Simulation summary

| Crystal | Space group | Case | Functional | Remark | Result | lab value |
|---|---|---|---|---|---|---|
| monoclinic CdZn4SeS3Te | C2, monoclinic | - | r²SCAN | - | V/N 22.9 Å³/atom | - |
| FrNa2SbS4 | I-42m | - | GGA-PBEsol | - | Debye temperature (elastic) 167.4 K | - |
| orthorhombic Zr2CoNi3Ge3 | Amm2, orthorhombic | - | r²SCAN | - | enthalpy of formation -0.55 eV/atom | - |
| Sr8MgIn2 | Immm | (001) surface, 16.1 Å film | GGA-PBEsol | - | DOS near E_F (about ±0.2 eV) 0.747 states/eV per atom | - |
| Ag2PdO2 | Immm | (010) surface, 6.7 Å film | r²SCAN | - | mean NN distance 2.135 Å; distance between the top and bottom atomic planes of the slab 4.620 Å; shortest interatomic contact 2.033 Å | - |
| Bi8SeS5Te6 | Pm | - | HSE06+D3(BJ) | - | theoretical electronic band gap 0.60 eV | - |
| K2CdSn | Cmcm | Ge substituting for Sn, 1 in 8 | HSE | - | theoretical largest spacing between adjacent energy levels near the Fermi level 0.312 eV; theoretical energy separation between the highest filled and lowest empty states 0.312 eV | - |
| tetragonal Y2MnAuC | P4/mmm, tetragonal | carbon-site boron, 1 of 6 replaced | SOGGA | doubtful: it includes the strain energy of another functional's geometry | ΔE_sub 1.26 eV | - |
| Cd2ZnS2Se | Cm | neutral S vacancy (next to 4 Cd), 24-atom cell | HSE | - | theoretical largest spacing between adjacent energy levels near the Fermi level 1.978 eV; theoretical energy separation between the highest filled and lowest empty states 1.978 eV | - |
| monoclinic Ca5MnP4 | Cm, monoclinic | - | r2SCAN+rVV10 | not the ground state | effective mass of electrons 4.94 mₑ | - |
| hexagonal CdO(10-10) surface | P63/m, hexagonal | 12.3 Å slab | HSE | - | theoretical min. direct gap 1.750 eV | bulk CdO (rock salt, Fm-3m): smallest direct gap = 2.3 eV |
| LaPdSn2 | Cmcm | (100) surface, 4.5 Å film | GGA-PBEsol | - | surface energy 0.96 J m⁻² | - |
| orthorhombic ordered Ag7Sn0.5Ge0.5 | Amm2, orthorhombic | neutral silver vacancy defect (site 3 of 7), supercell of 32 atoms | HSE | - | DOS near E_F (about ±0.4 eV) 0.248 states/eV per atom | - |
| BaSr2Ga2Si2 | - | (010) film, thickness: approx. 12 Å, indexing: ordered cell | rev-vdW-DF2 | - | theoretical electronic band gap 0.00 eV | - |
| hexagonal Ti4NiGaN2 | P-6m2, hexagonal | gallium-site cadmium, 1 of 4 replaced | HSE | - | ΔE_sub 1.49 eV | - |
| tetragonal La4HfAs5 | I4, tetragonal | arsenic-site phosphorus (next to 2 Hf and 4 La), 1 of 15 replaced | GGA-PBEsol | - | a-axis lattice constant 9.362 Å; unit-cell edge length c 5.986 Å; average distance from the impurity site to the 6 nearest atoms 2.931 Å; volume change per atom -0.146 % | - |
| orthorhombic Ca2Bi2O7 | Imma, orthorhombic | - | GGA-PBEsol | - | effective mass of electrons 0.25 mₑ | - |
| tetragonal RuCoCu2(110) surface | P4/mmm, tetragonal | 8.8 Å slab | r²SCAN | - | theoretical electronic band gap 0.00 eV | - |
| monoclinic CeRuSn(001) surface | C2/m, monoclinic | 19.2 Å slab | HSE | - | work function φ 4.12 eV | - |
| monoclinic Li6BiSb | C2/m, monoclinic | - | HSE | doubtful: it includes the strain energy of another functional's geometry | enthalpy of formation -0.68 eV/atom | - |
| rhombohedral KIrSe2(11-20) surface | R-3m, rhombohedral | 7.7 Å slab | PET-OMAD-S (machine-learned potential) | - | surface energy 0.86 J m⁻² | - |
| A15 Nb3Si | Pm-3n | Re substituting for Nb, 1 in 24 | GGA-PBEsol | - | DOS near E_F (about ±0.4 eV) 0.985 states/eV per atom | - |
| orthorhombic MgVO3 | Cmcm, orthorhombic | magnesium-site nickel, 1 of 6 replaced | GGA-PBEsol | doubtful: the moment doesn't fit the electron count, so bands are partly filled on this k-mesh | total spin moment m_s of the cell 6.755 Bohr magnetons; highest spin moment of any atom 1.153 Bohr magnetons | - |
| rhombohedral RbLi2BiCl6(11-20) surface | R-3, rhombohedral | 9.9 Å slab | BLYP+D3(BJ) | doubtful: the cell's symmetry or starting geometry may have kept it from a lower structure | ionization energy 6.60 eV | - |